First-principles data

calcium fluoride (CaF$_2$) (Fm$\bar{3}$m), point defect Ag$_\text{i}$ / DD-RSH-CAM (remark: this charge state isn't settled) / distance from the Ag atom to its nearest neighbour, F (charge +3): 2.03 Å / distance from the Ag atom to its nearest neighbour, F (charge +2): 2.03 Å / distance from the Ag atom to its nearest neighbour, F (charge +1): 2.37 Å